Simulation summary

formula & symmetry & case & functional & remark & result \\
\hline
InAl$_{2}$C (10$\bar{1}$0) & P6$_{3}$/mmc & 5.4 Å film & DFT (r2SCAN) & - & DOS near E$_{F}$ (about ±0.2 eV) 0.208 states/eV per atom \\
La$_{2}$ZnSi & P2$_{1}$/m & - & MACE-MPA-0 (machine-learned potential) & - & G$_{VRH}$ 19.86 GPa; Young's modulus (Voigt–Reuss–Hill average) 51.82 GPa; Poisson's ratio (Hill) 0.304; longitudinal acoustic velocity (polycrystalline average) 3.491 km/s; polycrystalline shear wave velocity 1.851 km/s; Θ$_{D}$ (elastic) 206.4 K \\
SrPtSbAs & Amm2 & - & DFT (r2SCAN) & doubtful: the cell and its end members may not have kept one structure & formation energy referenced to the Cmcm phases of SrPtAs$_{2}$ and SrPtSb$_{2}$ 22.87 meV atom⁻¹ \\
Ba$_{6}$Sc$_{3}$AlO$_{12}$ & Amm2 & - & DFT (r2SCAN) & - & formation energy -3.3 eV atom⁻¹ \\
Cd$_{2}$Hg$_{2}$Zn$_{4}$SeS$_{7}$ & Pm & - & PET-OMAD-S (machine-learned potential) & - & formation energy -0.6 eV atom⁻¹ \\
VMo$_{4}$ (010) & C2/m & 8.7 Å film & r2SCAN+SOC & - & electron work function 4.6 eV \\
Ir$_{3}$Co (100) & Imm2 & 8.1 Å film & DFT (PBEsol) & - & net magnetic moment μ 0.5 μB/atom \\
Hf2TiSi2 & P4/mbm & neutral Ti vacancy, 30-atom cell & DFT (r2SCAN) & - & average outward breathing displacement of the defect's nearest neighbours 0.042 Å; largest atomic shift in the host crystal 0.177 Å \\
YAuSi & P6$_{3}$/mmc & - & TM & - & DOS near E$_{F}$ (about ±0.4 eV) 0.455 states/eV per atom \\
CaZrV$_{2}$O$_{8}$ & I$\bar{4}$m2 & - & DFT (r2SCAN) & - & a-axis length 7.022 Å; c-axis lattice parameter 6.156 Å; density ρ 3.952 g/cm3; mean nearest-neighbour (NN) spacing 1.800 Å; mean interatomic distance between vanadium and its 4 nearest neighbouring atoms 1.712 Å \\
Ta$_{5}$V$_{5}$Si$_{6}$ & Amm2 & - & HISS & - & DOS near E$_{F}$ (about ±0.4 eV) 0.417 states/eV per atom \\
Rb2VF2Cl4 & C2/m & (110) surface, 5.6 Å film & PBEsol+SOC & - & net magnetic moment μ 0.1 μB/atom \\
BaAu$_{11}$Zn & P$\bar{1}$ & - & DFT (r2SCAN) & - & a-axis length 5.542 Å; lattice constant b 7.164 Å; c-axis lattice parameter 7.247 Å \\
Ba$_{2}$AlGa$_{3}$O$_{8}$ & P3 & - & LAK & doubtful: it includes the strain energy of another functional's geometry & formation energy referenced to the P6322 phases of BaAl$_{2}$O$_{4}$ and BaGa$_{2}$O$_{4}$ 2.355 meV atom⁻¹ \\
LiAgMn$_{2}$Zr$_{2}$S$_{8}$ & Imm2 & - & BEEF-vdW & not the ground state; doubtful: it includes the strain energy of another functional's geometry & formation energy referenced to the Imma phases of LiMnZrS$_{4}$ and AgMnZrS$_{4}$ 0.527 meV atom⁻¹ \\
SrPdAu$_{4}$ & P$\bar{6}$m2 & - & DFT (r2SCAN) & - & a-axis length 5.618 Å; c-axis lattice parameter 4.544 Å \\
Ru$_{4}$Ir (10$\bar{1}$1) & R$\bar{3}$m & 9.2 Å film & DFT (PBEsol) & - & electron work function 4.7 eV \\
Ca$_{3}$YPt$_{4}$ & I4/mmm & neutral antisite Ca on the Y sublattice, 32-atom cell & DFT (r2SCAN) & - & average outward breathing displacement of the defect's nearest neighbours 0.083 Å; largest atomic shift in the host crystal 0.084 Å \\
MgHgSe2 & Cm & (010) surface, 6.4 Å film & DFT-LDA & - & E$_{vac}$ − E$_{VBM}$ 5.9 eV \\
Mg$_{3}$Ga$_{2}$Al (010) & Ibam & 21.3 Å film & r2SCAN+SOC & doubtful & DOS near E$_{F}$ (about ±0.2 eV) 0.295 states/eV per atom \\
BaAs$_{3}$ (100) & P2$_{1}$/c & 12.9 Å film & DFT (r2SCAN) & - & theoretical minimum vertical band gap 1.411 eV \\
ScRhCu2 & I4/mmm & - & PET-OMAD-S (machine-learned potential) & - & atomic volume 14 Å³ per atom \\
Ru$_{2}$NiCu & P4/mmm & Li replacing Cu, 1 in 9 & WC & - & DOS near E$_{F}$ (about ±0.4 eV) 1.255 states/eV per atom \\
Ca$_{5}$MgS$_{6}$ (010) & C2/m & 17.7 Å film & HSE12s & - & CBM depth below vacuum 1.6 eV \\
La3MnGaS7 & P63 & - & DFT (r2SCAN) & not the ground state & maximum local spin moment 4.405 μ_B \\
Ta$_{3}$V$_{3}$RhNi & R3 & - & HSE12 & - & atomic volume 15 Å³ per atom \\
YTlSeTe & P$\bar{6}$m2 & - & r2SCAN+rVV10 & - & reciprocal of the direction-averaged inverse hole effective mass 0.255 m_0 \\
Rb$_{3}$Cd$_{2}$Cl$_{7}$ (001) & I4/mmm & 13.1 Å film & DFT (r2SCAN) & - & E$_{vac}$ − E$_{VBM}$ 6.3 eV \\
TaNbCAs & P-6m2 & Bi substituting for As (next to 6 Nb), 1 in 8 & r2SCAN+rVV10 & - & DOS near E$_{F}$ (about ±0.4 eV) 0.334 states/eV per atom \\
AuCu3-type UIr$_{3}$ & - & - & LDA+SOC & - & DOS near E$_{F}$ (about ±0.2 eV) 1.148 states/eV per atom; avg. Fermi velocity v$_{F}$ 2.113 10⁵ m/s \\
MnAu2Ag6 & C2/m & (100) surface, 11.7 Å film & PBEsol+DMFT & - & largest lasting magnetic moment of any d shell in the paramagnetic regime 3.896 μ_B; largest equal-time local magnetic moment of any d shell 3.967 μ_B \\
CsRbAuCl & R3m & - & DFT (PBEsol) & - & incompressibility 13 GPa \\